Calculated properties

[r2SCAN+rVV10] tetragonal ordered Sr0.25Ca0.75Se (space group P4/mmm, no. 123), at 600 K: lattice thermal conductivity (κl) along [100] = 5.6 W/m-K, lattice thermal conductivity along the b axis = 5.6 W/m-K, lattice thermal conductivity along the c axis = 3.9 W/m-K